First-principles data

Formula & Symmetry & Functional & Lowest direct band-to-band transition energy minus band gap in DD-r2SCANH [eV] \\
\hline
Al6AsP5 & Cm, No. 8 & DD-r²SCANH with spin-orbit coupling & 0.25 \\
Si7C7H9 & Cm & DD-r²SCANH & 0.00 \\
SSn & P2_13, No. 198 & DD-r²SCANH with spin-orbit coupling & 0.05 \\
CdSSeZn & Pca2_1, No. 29 & DD-r²SCANH with spin-orbit coupling & 0.00 \\
rock-salt MgSe & Fm-3m & DD-r²SCANH with spin-orbit coupling & 1.02 \\
Ga2N4SnZn & Pmn2_1, No. 31 & DD-r²SCANH with spin-orbit coupling & 0.00 \\
Ag2O2Pb & C2/c, No. 15 & DD-r²SCANH with spin-orbit coupling & 0.37 \\
Al6Ca2O11 & C2/m, No. 12 & DD-r²SCANH & 0.03 \\
Nb5O30V7 & P2, No. 3 & DD-r²SCANH with spin-orbit coupling & 0.04 \\
O3TeTl2 & Pban, No. 50 & DD-r²SCANH with spin-orbit coupling & 0.00 \\
BeCa6F30Th6 & R-3, No. 148 & DD-r²SCANH with spin-orbit coupling & 0.04 \\
HgPdO2 & P21/c & DD-r²SCANH with spin-orbit coupling & 0.34 \\
S14Sb4W7 & P-3, No. 147 & DD-r²SCANH with spin-orbit coupling & 0.15 \\
Ba4ClF12ISr3 & P-6, No. 174 & DD-r²SCANH with spin-orbit coupling & 0.00 \\
Cu3OPSe3 & Cm, No. 8 & DD-r²SCANH with spin-orbit coupling & 0.22 \\
monoclinic O4WZn & - & DD-r²SCANH with spin-orbit coupling & 0.04 \\